Calculated properties

HSE run on N vacancy near the Si3N4/Al0.25Ga0.75N interface, polar faces of Al0.25Ga0.75N, Al0.25Ga0.75N(000-1)/a-Si3N4, N face, interface 2, 2.3 Å into a-Si3N4, site coordinated by 3 Si (remark: one site in one model; one charge is only metastable; the glass itself may hold the carrier; the defect moves or rebonds away from this site; includes a wider rearrangement of the stack; a lower state of another sort isn't counted; not converged with the cell's size; this method missed its lab check; includes rebonding) finished: vertical transition level relative to the valence band maximum of Al0.25Ga0.75N, q = +2 → +3 = 1.44 eV, mass-weighted structural difference between the equilibrium geometries in charge states +3 and +2 = 18.8 amu^½ Å
HSE run on near-interface H interstitial at Al2O3 on Al0.25Ga0.75N(0001), Ga-face (0001) Al0.25Ga0.75N against a-Al2O3, interface 1, 2.4 Å into the amorphous side, neighbours 1 O (charge +1) or 3 Al (charge -1) (remark: one site in one model; one charge is only metastable; its depth differs with its charge; this method missed its lab check; includes rebonding) finished: vertical transition level relative to the valence band maximum of Al0.25Ga0.75N, q = 0 → +1 = -0.12 eV, ionic relaxation energy in charge state +1 after a vertical transition from charge state 0 = 4.85 eV, mass-weighted structural difference between the equilibrium geometries in charge states +1 and 0 = 3.7 amu^½ Å